First-principles data

r2SCAN+rVV10 run on C₆H₉NO₄ (P2₁2₁2₁, #19) finished: avg. Bader charge (C) = 0.66 e, avg. Bader charge (H) = 0.24 e, avg. Bader charge (O) = -1.20 e, avg. Bader charge (N) = -1.31 e
r²SCAN run on IrMn₄Ta (F-43m, #216) finished: avg. Bader charge (Ta) = 1.13 e, avg. Bader charge (Mn) = 0.08 e, avg. Bader charge (Ir) = -1.43 e
r2SCAN+rVV10 run on AgCe₂Br₈ (C2/m, #12) finished: avg. Bader charge (Ag) = 0.62 e, avg. Bader charge (Ce) = 2.01 e, avg. Bader charge (Br) = -0.58 e
r²SCAN run on Ba2Pd6PtP (C2/m) finished: avg. Bader charge (Ba) = 1.33 e, avg. Bader charge (Pd) = -0.32 e, avg. Bader charge (Pt) = -0.77 e, avg. Bader charge (P) = 0.01 e
r²SCAN run on Cu₇Sc₂ (R-3m, #166) finished: avg. Bader charge (Sc) = 1.58 e, avg. Bader charge (Cu) = -0.45 e
r²SCAN run on Zn₆Au₃Ru (P2₁/m, #11) finished: avg. Bader charge (Ru) = -0.45 e, avg. Bader charge (Au) = -0.67 e, avg. Bader charge (Zn) = 0.41 e
r²SCAN run on PtMo₅Nb₆ (Immm, #71) finished: avg. Bader charge (Nb) = 0.74 e, avg. Bader charge (Mo) = -0.53 e, avg. Bader charge (Pt) = -1.78 e
r2SCAN+U run on BaCo₃P₄O₁₄ (P2₁/c, #14) finished: avg. Bader charge (Ba) = 1.71 e, avg. Bader charge (Co) = 1.49 e, avg. Bader charge (P) = 3.87 e, avg. Bader charge (O) = -1.55 e
r²SCAN run on Y₄Si₇ (C2/m, #12) finished: avg. Bader charge (Y) = 1.59 e, avg. Bader charge (Si) = -0.91 e
r²SCAN run on Mg3Ag2Al7 (R-3m) finished: avg. Bader charge (Mg) = 1.56 e, avg. Bader charge (Ag) = -1.57 e, avg. Bader charge (Al) = -0.22 e
r²SCAN run on Nb₂Ti₄C₃As₃ (C2/c, #15) finished: avg. Bader charge (Ti) = 1.59 e, avg. Bader charge (Nb) = 1.53 e, avg. Bader charge (C) = -1.96 e, avg. Bader charge (As) = -1.18 e
r²SCAN run on YCsTe₃O₈ (R-3, #148) finished: avg. Bader charge (Cs) = 0.89 e, avg. Bader charge (Y) = 2.33 e, avg. Bader charge (Te) = 2.35 e, avg. Bader charge (O) = -1.29 e
r2SCAN+rVV10 run on GaLa₆Sb₂ (P-62m, #189) finished: avg. Bader charge (La) = 0.93 e, avg. Bader charge (Ga) = -1.90 e, avg. Bader charge (Sb) = -1.86 e
r²SCAN run on Ti₂Lu₂O₅Se₂ (I4/mmm, #139) finished: avg. Bader charge (Lu) = 2.06 e, avg. Bader charge (Ti) = 2.32 e, avg. Bader charge (O) = -1.26 e, avg. Bader charge (Se) = -1.23 e
r²SCAN run on wolframite-type zinc tungstate finished: avg. Bader charge (Zn) = 1.46 e, avg. Bader charge (W) = 3.11 e, avg. Bader charge (O) = -1.14 e
r2SCAN+rVV10 run on SnFr₂TeS₂ (C2/m, #12) finished: avg. Bader charge (Fr) = 0.81 e, avg. Bader charge (Sn) = 1.32 e, avg. Bader charge (Te) = -0.81 e, avg. Bader charge (S) = -1.06 e